CSi₇ in Pm, -1.5% strain applied along the [100] axis by r²SCAN → mean density of states in a window of roughly ±0.2 eV centred on E_F 0.052 states/eV per atom, strain energy per atom 3.309 meV per atom, stress along the uniaxial loading direction (positive for tension) -4.098 GPa
distrontium rhodate (Sr₂RhO₄) in I4/mmm by PBEsol → mean density of states in a window of roughly ±0.2 eV centred on E_F 0.482 states/eV per atom, DOS spin polarization near E_F -28.27 %, largest local magnetic moment (spin contribution) 0.563 μB
Co4Ni3Cu in Pmmm, at 4 GPa by LDA → mean density of states in a window of roughly ±0.2 eV centred on E_F 1.242 states/eV per atom, DOS spin polarization near E_F -68.99 %, largest local magnetic moment (spin contribution) 1.530 μB
Si2CGe in Pm, +0.8% uniaxial strain along [001] by PBEsol → mean density of states in a window of roughly ±0.2 eV centred on E_F 0.088 states/eV per atom
AgAuSn in I4/mmm by r²SCAN → mean density of states in a window of roughly ±0.2 eV centred on E_F 0.329 states/eV per atom
K₂VCS in P6̄m2 by BLYP → mean density of states in a window of roughly ±0.2 eV centred on E_F 0.724 states/eV per atom, DOS spin polarization near E_F 54.08 %, largest local magnetic moment (spin contribution) 1.663 μB
Al₂PBi in R3m, (112̄0) biaxial strain, ε = +0.75% by AM05 → mean density of states in a window of roughly ±0.2 eV centred on E_F 0.054 states/eV per atom
TaMoN in P4/nmm, (110) biaxial strain, ε = -0.75% by PBEsol → mean density of states in a window of roughly ±0.2 eV centred on E_F 0.249 states/eV per atom, strain energy per atom 3.153 meV per atom, average in-plane normal stress (+ tensile, − compressive) -5.526 GPa
PtPdNi2Si4 in Pm by revPBE → mean density of states in a window of roughly ±0.2 eV centred on E_F 0.334 states/eV per atom
WCrSb₂ in P6̄m2 by PBE (remark: not the ground state) → mean density of states in a window of roughly ±0.2 eV centred on E_F 0.646 states/eV per atom, Fermi-surface average of v_F 2.884 10⁵ m/s, DOS spin polarization near E_F -7.11 %, largest local magnetic moment (spin contribution) 2.828 μB
niobium disulfide (NbS₂) in P6₃mc by PBE+D3(BJ) → mean density of states in a window of roughly ±0.2 eV centred on E_F 0.558 states/eV per atom
Si₃C₂ in Imm2, external pressure of 10 GPa by GFN1-xTB (tight binding) → mean density of states in a window of roughly ±0.2 eV centred on E_F 0.251 states/eV per atom